Ga3Al4BN8 (Cm), Sn substituting for Ga (site 2 of 2), 1 in 12 by DFT (PBEsol) -> ΔE<sub>sub</sub> 3.4 eV
MgCd<sub>2</sub>Zn<sub>3</sub>O<sub>6</sub> (magnesium cadmium zinc oxide) (#6), In<sub>Cd</sub> center (site 1 of 2), 1 in 4 by DFT (PBEsol) -> ΔE<sub>sub</sub> -0.8 eV
4Hb-TaS<sub>2</sub>, Zn<sub>Ta</sub> center (site 2 of 2), 1 in 12 by rVV10 -> ΔE<sub>sub</sub> 3.3 eV
CaAu<sub>10</sub>Ag<sub>2</sub> intermetallic (#2), Mg<sub>Ag</sub> center, 1 in 4 by r2SCAN+SOC (remark: doubtful: it includes the strain energy of another functional's geometry) -> ΔE<sub>sub</sub> -1.3 eV